{"compound": "Zn8S6TeSe", "space_group": "Pm, No. 6", "method": "r²SCAN0+SOC", "theoretical minimum direct energy gap [eV]": 3.801}
{"compound": "SnK2BrI3", "space_group": "Immm, No. 71", "method": "DD-r²SCANH+SOC", "theoretical minimum direct energy gap [eV]": 1.366}
{"compound": "CaCd2ZnSe4", "space_group": "R3m", "method": "MS0", "theoretical minimum direct energy gap [eV]": 1.207}
{"compound": "ZrMgTeO6", "space_group": "P312, No. 149", "system": "+1% biaxial strain in the (11-20) plane", "method": "r²SCAN", "theoretical minimum direct energy gap [eV]": 3.104}
{"compound": "GaScN2", "space_group": "P-3m1, No. 164", "system": "on the lattice of ScAlN2", "method": "GW (G₀W₀@HSE06)", "theoretical minimum direct energy gap [eV]": 2.147}
{"compound": "KCsSeS", "space_group": "P3m1, No. 156", "method": "HLE17", "theoretical minimum direct energy gap [eV]": 2.075}
{"compound": "K3Cs5S2Se2", "space_group": "Cm, No. 8", "system": "-1.2% uniaxial strain along [100]", "method": "r²SCAN", "theoretical minimum direct energy gap [eV]": 2.402}
{"compound": "Pb4SSe2Te", "space_group": "R3m, No. 160", "system": "-1.5% biaxial strain in the (11-20) plane", "method": "GGA-PBEsol", "remark": "doubtful: the gap is so narrow that the bands may be crossed or inverted", "theoretical minimum direct energy gap [eV]": 0.214}
{"compound": "ZnBeS2", "space_group": "P3m1, No. 156", "system": "-2% uniaxial strain along [1-100]", "method": "PBEsol0", "theoretical minimum direct energy gap [eV]": 4.937}
{"compound": "4H-ZnS", "space_group": "P63mc", "method": "evGW@r²SCAN", "theoretical minimum direct energy gap [eV]": 4.093, "experiment": "band gap = 3.85 eV (4H)"}
{"compound": "BaCaPCl", "space_group": "R3m", "method": "ωB97X", "theoretical minimum direct energy gap [eV]": 6.730}
{"compound": "Pb3GeS3Se", "space_group": "R3m", "system": "on the lattice of Pb3SnS3Se", "method": "HSE", "theoretical minimum direct energy gap [eV]": 1.050}